DFT results

Formula & Case & Functional & Remark & Result \\
\hline
S on Si's site near the interface of SiO2 on Si0.75Ge0.25(001) strained to Si & within Si0.75Ge0.25, 3.9 Å from interface no. 1 & TASK & one site in one model; the same calculation in HSE06 missed its lab check & transition level above valence band of Si0.75Ge0.25 (+1/0) 0.33 eV \\
silicon vacancy near the interface of pseudomorphic silicon on Si0.75Ge0.25(001) & 2.1 Å from interface 1 on the Si0.75Ge0.25 side, site with 4 Si neighbors & HISS & one site in one model; a nearby site is lower; a lower state of another sort isn't counted; the same calculation in HSE06 missed its lab check & transition level above valence band of Si0.75Ge0.25 (+1/0) 0.33 eV; transition level above valence band of Si0.75Ge0.25 (0/-1) 0.62 eV; transition level above valence band of Si0.75Ge0.25 (-1/-2) 0.93 eV \\